compound, space group, system, method, formation energy E_f [eV]
Ga2Al3Sb5, R3m, "neutral Sb(Ga) center (site 1 of 2), 30-atom simulation cell, with respect to the elemental phases", SevenNet-0 (machine-learned potential), 0.90